{"formula": "aqueous oxidation of the Si-Ge bond of Si(OH)2-Ge on an edge of a ten-atom cage cut from silicon and capped with H, as on a (100) face, with Si elsewhere (a cluster model of SiGe) by H2O2", "case": "3 additional explicit water molecules, 1 M etchant, stepwise oxidation", "xc": "ωB97M-V/SMD//B3LYP-D4", "remark": "this method missed its lab check", "product complex (PC) electronic energy relative to infinitely separated reactants [kJ/mol]": -499.0}
{"formula": "amorphous oxide of In and Zn in the atomic ratio 5:1", "case": "O atom (neighbours In at 2.11 Å (which has 5 O), In at 2.14 Å (5 O), In at 2.20 Å (5 O); 3.22 Å from the defect) at an O vacancy (charge +2; the missing O was bonded to 3 In; nearest metals In at 2.3 Å, In at 2.5 Å, In at 3.0 Å, In at 3.6 Å and In at 3.7 Å)", "xc": "r2SCAN ΔSCF", "remark": "not checked against measurements; a learned potential made the glass; includes a lasting rearrangement of the glass; without the cell's charged background, about 0.2 eV higher per unit of positive charge", "O 1s XPS binding energy shift vs. the mean over O atoms in the defect-free film [eV]": -0.10}
{"formula": "amorphous InGaZnO4 with a low mass density of 5.24 g cm⁻³", "case": "O atom (neighbours Ga at 1.81 Å (which has 4 O), Ga at 1.84 Å (4 O), Zn at 2.01 Å (4 O)), pristine structure from quench run 8, 1 eV line broadening, absolute energy scale set by the measured peak of ZnO", "xc": "r2SCAN with half a core hole", "remark": "such values missed their lab check; a learned potential made the glass", "leading-edge position of the O K-edge XAS at σ_abs = 0.25 Mb [eV]": 533.07, "absorption-weighted mean photon energy ⟨E⟩ at the O K edge from 528 to 548 eV [eV]": 539.26, "location of the 1st of 3 maxima in the O K-edge absorption cross-section [eV]": 535.3, "energy position of oxygen K-edge XANES peak 2 of 3 [eV]": 536.9, "O K-edge absorption peak energy (3rd of 3 peaks) [eV]": 546.1}
{"formula": "a shorted capacitor of polar (Pca21) HfO2 (001) between Mo(110) electrodes", "case": "8 cation planes thick, bcc Mo strained to fit the film, abrupt single-domain model, polarization counted from cubic fluorite, with 1/2 N added for each outermost cation at its top interface, polarized toward the top interface", "xc": "r2SCAN+rVV10", "remark": "not checked against measurements", "electric field across the film thickness (negative when opposing the polarisation) [MV/cm]": -0.3}
{"formula": "amorphous In-Ga oxide (In:Ga = 3:1)", "case": "O atom (bonded to 3 In and 1 Ga; 3.62 Å from the defect) at interstitial H (charge -1; as a hydroxyl; nearest metals In at 2.5 Å, In at 2.5 Å, In at 2.6 Å, In at 2.8 Å and In at 3.2 Å)", "xc": "DFT-r2SCAN", "remark": "such values missed their lab check; a learned potential made the glass; metals trap two of the electrons, and in HSE06 such forms are almost never as stable as charge +1; includes a lasting rearrangement of the glass; the sign means little, as η is near 1", "oxygen-17 quadrupolar coupling C_Q [MHz]": -2.31, "asymmetry parameter η of the electric field gradient tensor": 0.99}
{"formula": "interstitial O near the interface of amorphous SiO2 on amorphous InGaZnO4 (model 2)", "case": "1.1 Å into the amorphous SiO2 from interface 2, bonded to 1 In + 1 O at charge +1, bonded to 3 In at charge -2", "xc": "HISS", "remark": "one site in one model; the defect moves or rebonds away from this site; its depth differs with its charge; the same calculation in HSE06 missed its lab check", "(+1/0) charge transition level above the a-InGaZnO4 VBM [eV]": 1.74}
{"formula": "Sr-doped polar orthorhombic Hf0.75Zr0.25O2 (Pca2₁) with Sr on 3.12% of cation sites and charge-compensating vacancies on 1.56% of O sites", "case": "fully relaxed, one Hf23Zr8SrO63 SQS, uniform shift-across (SA) switching path through Pbcm, O passing through the cation planes", "xc": "DFT-PBEsol", "remark": "the same calculation in r2SCAN+rVV10 missed its lab check; real films switch at far lower fields", "Ec (intrinsic, max. path slope, forward) [MV/cm]": 17.7, "backward-switching intrinsic Ec, from the steepest gradient of the energy–polarization path [MV/cm]": 17.7}
{"formula": "(Sr, Hf)-codoped AlN in the rocksalt structure (8.33% and 8.33% of cation sites, respectively)", "case": "relaxed lattice parameters and positions (zero stress), one Al40Sr4Hf4N48 SQS, no configurational averaging", "xc": "HSE06 on r2SCAN+rVV10 geometries", "remark": "not checked against measurements", "valence-band maximum relative to that of the wurtzite phase, aligned at the anions [eV]": 0.05, "LUMO level relative to the wurtzite phase's LUMO, aligned at the anions [eV]": 0.08}
{"formula": "gas-phase ligand exchange YCp3 + AlCl3 → YCp2Cl + AlCpCl2", "xc": "ωB97X-D3(BJ)", "bond length r(Y–C) (reactant 1, reacting bond) [angstrom]": 2.64, "Y–C Mayer bond order in the first reactant (reacting bond)": 1.49, "atomic charge of Y in the first reactant from Hirshfeld population analysis [e]": 0.56, "reacting Al-Cl bond distance in reactant 2 [angstrom]": 2.07, "MBO of the reacting Al–Cl bond in reactant 2": 1.27, "Hirshfeld partial charge on the Al atom of the second reactant [e]": 0.54}
{"formula": "an O vacancy with 2 Al in place of 2 Hf beside it near the interface of amorphous HfO2 on amorphous SiO2", "case": "1.2 Å into the amorphous HfO2 from interface 1", "xc": "DFT-HSE06", "remark": "one site in one model", "spin-only total magnetic moment of the supercell, charge state 0 [μ_B]": 0.00}
{"formula": "product adduct in the gas-phase ligand-exchange reaction of TaH3F2 with SiH4 to give TaH4F and SiH3F", "case": "spin singlet", "xc": "ωB97X-D3(BJ)", "scissile Ta–F bond distance [angstrom]": 3.85, "Mayer bond order for the tantalum–fluorine bond that undergoes cleavage in the reaction": 0.02, "scissile Si–H bond distance [angstrom]": 1.78, "Mayer bond order for the silicon–hydrogen bond that undergoes cleavage in the reaction": 0.36, "Ta–H separation for the bond created by the reaction [angstrom]": 1.82, "Mayer bond index of the Ta-H bond that the reaction creates": 0.58}
{"formula": "diamond-cubic Ge", "sg": "Fd-3m", "case": "vacancy of Ge next to interstitial F, at the measured lattice, charge 0, spin 1/2, about Cs symmetry, nucleus: Ge with 4 Ge at 2.43 to 2.45 Å, 2.43 Å from the atom with the most spin", "xc": "PBEsol on HSE06 geometries", "remark": "sensitive to the k-mesh", "site spin magnetisation (Voronoi-cell integration) [electrons]": 0.050}
{"formula": "gaseous IrCl(CO)2", "case": "name: dicarbonylchloroiridium", "xc": "binary-encounter-Bethe (BEB) theory on G0W0 levels//ωB97X-D3(BJ)", "remark": "not checked against measurements", "Maxwellian electron-impact ionization rate coefficient at Te = 2 eV [m³/s]": 4e-16, "Maxwellian electron-impact ionization rate coefficient at Te = 3 eV [m³/s]": 3.2e-15, "Maxwellian electron-impact ionization rate coefficient at Te = 5 eV [m³/s]": 2e-14, "Maxwellian electron-impact ionization rate coefficient at Te = 10 eV [m³/s]": 1e-13}
{"formula": "clean Ru(0001) surface", "case": "N atom (bonded to 2 C and Ta, and to Ru of the surface; one of 2 alike) of intact adsorbed Ta(NtBu)(NEt2)3, surface coverage 0.63 nm⁻²", "xc": "RPBE ΔSCF on r2SCAN+rVV10 geometries", "remark": "its lab check passed, but had no case like this", "N 1s BE (vs. EF, one-point calibration to experiment) [eV]": 398.08}
{"formula": "ZrI4_ads + H_ads → ZrI3_ads + HI_ads on the Al-terminated D023-ZrAl3(110) surface", "xc": "harmonic transition-state theory on RPBE//rev-vdW-DF2", "remark": "the saddle is only one stage's, and another may be higher; DFT didn't follow the whole path", "log10 k_fwd (s⁻¹ per site, unit coverages) at 200 °C": -9.1, "log10 k_fwd (s⁻¹ per site, unit coverages) at 300 °C": -5.1, "log10 k_fwd (s⁻¹ per site, unit coverages) at 400 °C": -2.3, "lg(k_rev/s⁻¹) at 300 °C, site-normalised, unit coverages": 7.9}
{"formula": "MgCp2 adsorbed on α-cristobalite SiO2(101) with 4.9 F per nm²", "case": "undissociated, 0.61 molecules/nm²", "xc": "r2SCAN+rVV10", "net QTAIM charge of the adsorbate [e]": 0.03, "ΔE_vac on adsorption [eV]": -0.14}
{"formula": "SiH3CH3 adsorbate on the NiSi(111) slab with mixed Ni–Si termination and a pre-existing adlayer of 5.2 CH3 units per nm²", "case": "cell cross-section 1.16 nm^2", "xc": "r2SCAN+rVV10//rev-vdW-DF2", "remark": "the same calculation in rev-vdW-DF2 missed its lab check on clean surfaces", "binding energy to the surface (negative if bound) [eV]": -0.27, "change in adsorption energy relative to the clean surface (positive = weaker binding) [eV]": 0.15}
{"formula": "tetragonal RuO2", "sg": "#136", "case": "diffusion of interstitial S, near-isotropic diffusion, value for the slowest direction", "xc": "PBEsol + harmonic transition-state theory on rescaled r2SCAN geometries and vibrations", "remark": "not checked against measurements; run without spin, though r2SCAN would give the crystal moments; a lower path may have been missed; most of the impurity would be trapped at vacancies, so a measured diffusivity would be lower", "log10 of the diffusion coefficient in m²/s at 100 °C": -20.7, "log10 of the diffusion coefficient in m²/s at 400 °C": -14.3, "log10 of the diffusion coefficient in m²/s at 800 °C": -11.3, "diffusion activation energy Q (from the slope of the Arrhenius plot at 400 °C) [eV]": 1.07, "log10 D0 (D0 in m²/s, T = 400 °C)": -6.3}
{"formula": "Si(001) with an overlayer of SiO2", "case": "O atom (bonded to 2 Si at 1.60 to 1.66 Å with an angle of 136°; 3.4 Å from the defect's centre; 0.6 Å into the Si from the interface) at a Si dangling bond (backed by three Si, a model of the Pb1 centre) with As in place of the Si (charge 0; 0.5 Å into the Si from the interface) in a stack", "xc": "HSE06 ΔSCF", "remark": "atoms' shifts narrowly missed their lab check; one small model of the interface", "change in the same atom's O 1s binding energy on introducing the defect [eV]": 0.06}
{"formula": "free-standing (001) slab of polar orthorhombic (Pca21) HfO2 with 3 cation layers", "case": "polar along c, added OH⁻/H⁺ ion pairs at 1 per 26 Å² cell, anion on the positive face and cation on the negative", "xc": "PBEsol on r2SCAN+rVV10 geometries", "remark": "not checked against measurements; the bare film is only metastable", "formation energy per pair of surface charges from the clean film and H2O (negative when energetically favoured) [eV]": -3.436}
{"formula": "β-Ga2O3", "sg": "#12", "case": "O-site Si, threefold-coordinated O site with two tetrahedral Ga neighbors, neutral charge state, Si relaxed off-center, defect concentration 1×10²⁰ cm⁻³, directionally averaged", "xc": "r2SCAN + T-matrix and Boltzmann transport", "remark": "this method missed its lab check", "lattice contribution to thermal conductivity at 300 K including boundary scattering with Lb = 20 nm [W/m-K]": 4.94, "lattice contribution to thermal conductivity at 300 K including boundary scattering with Lb = 100 nm [W/m-K]": 7.67, "lattice contribution to thermal conductivity at 300 K including boundary scattering with Lb = 1000 nm [W/m-K]": 11.7}
{"formula": "P6_3mc InN with a substitutional Se_N concentration of 8.9×10²⁰ cm⁻³ (2.78% of N sites)", "case": "periodically doped with neutral impurities, r2SCAN cell parameters from before doping, excluding SOC", "xc": "HSE06 on r2SCAN geometries", "remark": "not checked against measurements", "v_doped/v_undoped (band velocity at the Fermi surface, supercell folding corrected)": 1.01, "spectral weight retained by the unfolded band at EF [%]": 97, "Se character of the band at the Fermi surface [%]": 1.1, "replaced-atom character of the undoped band at the Fermi surface [%]": 1.7}
{"formula": "an extra Rh atom in densified amorphous SiO2", "case": "charge -1, Fermi level at mid-gap, mean over cells' lowest sites", "xc": "PBEsol on r2SCAN geometries", "remark": "not checked against measurements; the glass is a bond-switching model", "incorporation energy with respect to bulk Rh [eV]": 5.16, "solution energy with a gas-phase Rh atom as reference [eV]": -1.51}
{"formula": "wurtzite AlN", "sg": "P63mc", "case": "Hf on Al's site, net spin 0 μB at charge +1 and 1 μB at charge 0", "xc": "DD-r2SCAN", "remark": "such values missed their lab check", "vertical luminescence energy for conduction-band electron capture, initial defect charge +1 [eV]": 0.33, "vertical photoionization energy for electron emission from charge state 0 [eV]": 2.38, "photon energy of vertical emission on hole capture at charge 0, if radiative [eV]": 4.27, "vertical optical transition energy for hole ionization at q = +1 [eV]": 6.31}
{"formula": "antipolar orthorhombic (Pbca) Hf0.5Zr0.5O2 with Mg on 3.12% of the cation sites, compensating vacancies on 1.56% of the O sites and uncompensated vacancies on 1.56% of the O sites", "case": "stress-free, one quasi-random Zr16Hf15MgO62 cell", "xc": "r2SCAN+rVV10", "average AIM (Bader) charge of Mg [e]": 1.77, "average AIM (Bader) charge of Hf [e]": 2.71, "average AIM (Bader) charge of Zr [e]": 2.62, "average AIM (Bader) charge of O [e]": -1.36}
{"formula": "antipolar orthorhombic (Pbca) Hf0.5Zr0.5O2 doped with 12.5 cat.% Sc, charge-compensated by oxygen vacancies on 3.12% of the O sites", "case": "polar-phase (001) in-plane lattice, ε∥ = -2%, this phase in its lowest-energy epitaxial orientation, single quasirandom Hf14Zr14Sc4O62 supercell", "xc": "r2SCAN+rVV10", "average AIM (Bader) charge of Sc [e]": 2.12, "average AIM (Bader) charge of Hf [e]": 2.72, "average AIM (Bader) charge of Zr [e]": 2.68, "average AIM (Bader) charge of O [e]": -1.36}
{"formula": "β-Si3N4(0001) surface terminated with 6.0 OH and 6.0 NH per nm²", "case": "band of the N-H stretch of hydrogen-bonded NH bonded to two Si (one mode per cell) at the reacting site before the step O-H* + Hf(NMe2)4 → O-Hf(NMe2)3* + HNMe2, supercell cross-section 1.5 nm²", "xc": "DFT-PBEsol", "remark": "not checked against measurements; rough, from few k-points", "integrated IR absorption intensity per cell, summed over both in-plane polarisations [km/mol]": 550}
{"formula": "diamond cubic Si", "case": "Zn substitutional complexed with a Cr interstitial defect, charge 0, spin 2, about Cs symmetry, nucleus: Si with 3 Si at 2.34 to 2.36 Å, 1 Zn at 2.53 Å and 1 Cr at 2.61 Å, 2.61 Å from the atom with the most spin, mean of 2 alike", "xc": "DFT-HSE06", "remark": "the isotropic part lacks core polarization", "weakest principal silicon-29 hyperfine coupling [MHz]": 17.5, "²⁹Si principal hyperfine coupling constant (intermediate in magnitude) [MHz]": 20.2, "largest-magnitude principal value of the ²⁹Si hyperfine tensor [MHz]": 27.7}
{"formula": "amorphous In2O3", "case": "O atom (bonded to 4 In; 3.26 Å from the defect) at an O vacancy holding one H (charge +1; as H on metal; the missing O was bonded to 4 In; nearest metals In at 2.3 Å, In at 2.4 Å, In at 2.5 Å, In at 2.6 Å and In at 3.5 Å)", "xc": "HSE06 on r2SCAN geometries", "remark": "such values missed their lab check; a learned potential made the glass", "oxygen-17 quadrupolar coupling C_Q [MHz]": -0.63}
{"formula": "diffusion of the Si self-interstitial along the coincidence interface of tetragonal MoSi2(110) with bcc Ta(110)", "case": "commensurate 3:7 supercell, rotated 24.7°, with Ta strained 1.4%/-3.1%", "xc": "DFT-PBEsol", "remark": "the same calculation in r2SCAN missed its lab check; an idealized interface", "segregation energy relative to the same defect in bulk MoSi2 (negative = favourable) [eV]": -3.25}
{"formula": "a single Mn adatom on bare WC(0001), ending in W", "xc": "transition-state theory on r2SCAN+rVV10", "remark": "this method missed its lab check on barriers; functionals disagree on its spin", "hop frequency per pathway in the easiest direction at 25 °C [s⁻¹]": 1.8e+10, "hop frequency per pathway in the easiest direction at 100 °C [s⁻¹]": 4.3e+10}
{"formula": "TiN(001)/m-HfO2(010)/TiN(001) stack", "case": "Ti atom (bonded to 5 N at 2.02 to 2.17 Å and 1 O at 2.18 Å; bonded to the added O; 4.2 Å into the electrode from the electrode's outer plane) at O on N's site (4.2 Å into the electrode from the electrode's outer plane) in a stack", "xc": "r2SCAN ΔSCF", "remark": "atoms' shifts narrowly missed their lab check; one small model of the interface; the stack has a lower, rebuilt form", "Fermi-level-referenced Ti 2p3/2 binding energy (calibrated with one measured line) [eV]": 455.02, "ΔBE of Ti 2p (reference: mean line inside the electrode, defect absent) [eV]": -0.07}